DFT results

Compound	Case	Method	Remark	net reaction energy per atom removed [eV]
amorphous-phase HfF4	reaction Hf* + 4 F* + Si(CH3)3(OCH3)(g) → Hf vacancy + HfF3(OCH3)(g) + SiF(CH3)3(g) at a top Hf atom (originally bonded to 6 F), in-plane supercell area: 1.39 nm2	r2SCAN+rVV10	this method missed its lab check on which materials etch; one site of one small amorphous model	2.81
surface-fluorinated monoclinic HfO2(-111) (F coverage: 18.3 atoms/nm²)	reaction Hf* + 4 F* + 4 Hhfac(g) → Hf vacancy + Hf(hfac)4(g) + 4 HF(g) at a top Hf atom (originally bonded to already come out onto the surface, 6.3 Å from its site, and has 6 F), rebuilt surface, 1.31 nm² simulation cell	ωB97M-V//r2SCAN+rVV10	r2SCAN+rVV10 missed its lab check on which materials etch; the surface has many rebuilt forms, and lower ones may exist; the surface is metastable, as it has a lower form	1.97